First-principles data

Compound	Functional	Remark	Result
single Li atom on free-standing monolayer 1H-WS<sub>2</sub> with one S of the top layer substituted by O	RPBE on r2SCAN+rVV10 geometries	not checked against measurements	crossing barrier from the upper face to the lower face, with the landed adatom as initial state 5.36 eV; bottom-to-top penetration barrier (E<sub>b</sub>) from the as-landed adsorbed state 5.03 eV
one Cu atom on defect-free freestanding single-layer GaSe	RPBE on r2SCAN+rVV10 geometries	not checked against measurements; a trap on the path costs more to leave	energy barrier for passing through the monolayer from the landing site 0.55 eV
Sr single atom on suspended monolayer h-BN with a single V_B defect	r2SCAN+rVV10	not checked against measurements; leaving the opening costs more	energy barrier for passing through the monolayer from the landing site 4.69 eV
lone Ag adatom on a suspended h-BN sheet, one layer thick, with a tetravacancy of one N and its three neighbours, its 6 edge atoms replaced by O	r2SCAN+rVV10	not checked against measurements	energy barrier for passing through the monolayer from the landing site 0.81 eV
Au adatom on freestanding perfect graphene, biaxially stretched by 6%	r2SCAN+rVV10	not checked against measurements	energy barrier for passing through the monolayer from the landing site 7.70 eV
one Ag atom on free-standing pristine monolayer 1T-ZrS2	HSE06+rVV10 on r2SCAN+rVV10 geometries	not checked against measurements; may not be converged	energy barrier for passing through the monolayer from the landing site 2.99 eV
one Na atom on free-standing monolayer 1H-MoSe2 with a vacancy of one Mo and three of its Se neighbours (cut from the upper face)	rev-vdW-DF2 on r2SCAN+rVV10 geometries	not checked against measurements	crossing barrier from the upper face to the lower face, with the landed adatom as initial state 1.29 eV; bottom-to-top penetration barrier (E<sub>b</sub>) from the as-landed adsorbed state 1.25 eV
Pd adatom on a free-standing 1H-MoTe<sub>2</sub> monolayer with a V_Te2 column vacancy (top and bottom Te of the same column missing)	r2SCAN+rVV10	not checked against measurements; leaving the opening costs more	energy barrier for passing through the monolayer from the landing site 1.11 eV
single Cr atom on free-standing monolayer 1H-TaS<sub>2</sub> with one S of the top layer substituted by O	r2SCAN+rVV10 on rev-vdW-DF2 geometries	not checked against measurements; noisy, as this method makes the sheet falsely magnetic	crossing barrier from the upper face to the lower face, with the landed adatom as initial state 3.19 eV; bottom-to-top penetration barrier (E<sub>b</sub>) from the as-landed adsorbed state 3.15 eV
one Au atom adsorbed on free-standing monolayer h-BN with a six-atom (one-ring) hole whose 6 rim atoms are each capped by one H	HSE06+rVV10 on r2SCAN+rVV10 geometries	not checked against measurements	energy barrier for passing through the monolayer from the landing site 0.84 eV
Ta single atom on suspended monolayer h-BN with a single V_B defect	rev-vdW-DF2 on r2SCAN+rVV10 geometries	not checked against measurements; assumes that the spin changes freely; leaving the opening costs more	energy barrier for passing through the monolayer from the landing site 1.16 eV
one Cs atom on free-standing pristine hexagonal bilayer SiO2	r2SCAN+rVV10	not checked against measurements	energy barrier for passing through the monolayer from the landing site 2.90 eV
one Mo atom on defect-free freestanding single-layer InSe	HSE06+rVV10 on r2SCAN+rVV10 geometries	not checked against measurements; the top is a crossing of two electronic states; a trap on the path costs more to leave; the highest hop lies on one face, not in the crossing; assumes that the spin changes freely	energy barrier for passing through the monolayer from the landing site 0.19 eV
one Pt atom on free-standing monolayer h-BN with a 21.8° tilt boundary of pentagons and heptagons, with B-B bonds	rev-vdW-DF2 on r2SCAN+rVV10 geometries	not checked against measurements	crossing barrier from the upper face to the lower face, with the landed adatom as initial state 3.30 eV; bottom-to-top penetration barrier (E<sub>b</sub>) from the as-landed adsorbed state 3.31 eV
Ru adatom on freestanding pristine 1H-WSe<sub>2</sub> monolayer, biaxially stretched by 4%	HSE06+rVV10 on r2SCAN+rVV10 geometries	not checked against measurements; a trap on the path costs more to leave	energy barrier for passing through the monolayer from the landing site 0.52 eV
single Y atom on free-standing ML 1H-MoS<sub>2</sub> with an in-plane S divacancy, both vacancies in the top face at adjacent sites	HSE06+rVV10 on r2SCAN+rVV10 geometries	not checked against measurements; the top is a crossing of two electronic states	crossing barrier from the upper face to the lower face, with the landed adatom as initial state 4.81 eV; bottom-to-top penetration barrier (E<sub>b</sub>) from the as-landed adsorbed state 3.29 eV